DFT results

At the PBEsol level, monoclinic Li2AlIrO4 [P2/m] ((100)-plane biaxial strain: +1%) (remark: without LO-TO splitting) shows a highest phonon wavenumber at q = 0 (without LO–TO splitting) of 598 1/cm. According to r2SCAN, monoclinic VP2 [C2/m] (uniaxially strained by -1.6% along [001]) has a d_max from V to its first coordination shell of 3.122 Å and an avg. transverse strain εT of 0.290 %. According to PBEsol, KNO3-III has a ΔHf of -1.1 eV atom⁻¹. Experimentally, KNO3 (Pnma) has a formation enthalpy of -492.5 kJ/mol (298 K). According to r2SCAN, hexagonal HfZr2 [P6/mmm] ((0001)-plane biaxial strain: -1%) (remark: without LO-TO splitting) has a highest phonon wavenumber at q = 0 (without LO–TO splitting) of 166 1/cm. At the WC level, MgCeSn [I4/mmm] shows a ΔHf of -0.5 eV atom⁻¹. According to HSE06, orthorhombic SrCaCdAsSb [Cmc2_1] has a computed minimum direct band gap of 1.185 eV. According to PET-OMat-S (machine-learned potential), tetragonal Pb2Fe2OS2F2 [I4/mmm] has a lowest zone-center optical phonon frequency (negative if imaginary) of 33.05 1/cm. According to r2SCAN, Zn2Pt5Cu [I4/mmm] has an e-ph resistivity at 300 K (I ∥ ab) of 11.07 uOhm cm, a phonon-induced electrical resistivity in the c direction at 300 K of 11.45 uOhm cm, an e-ph coupling constant of 0.343 and a mean free path le of conduction electrons at 300 K of 9.685 nm. According to HISS, trigonal Mn3Co4Ge2 [P-3m1] has a computed band-gap energy of 0.0 eV. According to SevenNet-l3i5 (machine-learned potential), rhombohedral In3Sn2GeSb3 [R3] has an average volume per atom of 30 Å3/atom. At the AM05 level, delafossite CuAlO2 [R-3m] (uniaxially strained by -2% along [0001]) shows an energy relative to the unstrained structure of 6.944 meV per atom and a uniaxial tensile stress (negative in compression) of -10.79 GPa. According to r2SCAN, monoclinic BaSr3CaTe5 [Cm] has a hole eff. mass (directional harmonic avg.) of 0.389 mₑ, an isotropic shear modulus μ (Hill approximation) of 21.69 GPa, a Young's modulus (Voigt–Reuss–Hill average) of 53.80 GPa, a Γ-point frequency of the computational cell's topmost phonon branch of 162.8 1/cm, a formation energy referenced to the C2/m phases of BaCa4Te5 and BaSr4Te5 of 5.026 meV per atom and a Poisson's ratio from the Hill-averaged bulk and shear moduli of 0.240. According to r2SCAN, tetragonal K3InI4 [I4/mmm] (uniaxially strained by +1% along [100]) has an average volume per atom of 44 Å3/atom. At the r2SCAN level, tetragonal KAg2VO4 [I-42m] (pressurized to 2.5 GPa) shows an average volume per atom of 15 Å3/atom. At the HSEsol level, HfZr3C4 [Cm] (on the lattice of HfZr3B4) shows a computed band-gap energy of 0.0 eV. According to PBEsol, rhombohedral MgTa2C [R-3m] has an electronic density of states near the Fermi level (within about 0.2 eV) of 0.458 states/eV per atom, a mean Fermi speed of 2.917 10⁵ m/s, an isotropic shear modulus μ (Hill approximation) of 61.72 GPa, a Young's modulus (Voigt–Reuss–Hill average) of 162.4 GPa, an elastic constant C11 of 310.8 GPa and an elastic constant C12 of 114.9 GPa. According to HSE06, monoclinic Au2SnBi2 [P2_1/m] has a computed band-gap energy of 0.0 eV. According to LDA+U, infinite-layer LaNiO2 ((001)-plane biaxial strain: -2.4%) has an electronic density of states near the Fermi level (within about 0.2 eV) of 0.124 states/eV per atom, a spin polarisation in the vicinity of the Fermi level of 34.76 % and a highest spin magnetic moment among all atomic sites of 0.832 μ_B. At the PBEsol level, hexagonal LaTeF [P6_3/mmc] (cell parameters taken from LaSeF) shows a computed minimum direct band gap of 0.514 eV. At the r2SCAN level, rhombohedral Cd3HgSe4 [R3m] shows a computed band-gap energy of 0.4 eV. According to PET-OMat-S+D3(BJ) (machine-learned potential), MgSc2Se4 [R-3m] (remark: without LO-TO splitting) has a highest phonon wavenumber at q = 0 (without LO–TO splitting) of 357 1/cm. According to r2SCAN, orthorhombic YSeO [Cmce] has an average volume per atom of 18 Å3/atom. At the MACE-MPA-0 (machine-learned potential) level, B19 MoIr [Pmma] (uniaxially strained by -2% along [001]) (remark: without LO-TO splitting) shows a highest phonon wavenumber at q = 0 (without LO–TO splitting) of 202 1/cm. According to PET-OMAD-S (machine-learned potential), In3P2As [C2/m] has an average volume per atom of 26 Å3/atom.